## c-elemental silicon, substitutional zinc, charge q = 0, electron spin 1, symmetry ≈ C_3v
r2SCAN on HSE06 geometries results
remark: the ground state is unsure; sensitive to the k-mesh
total silicon spin population: 1.79 electrons
total zinc spin population: 0.21 electrons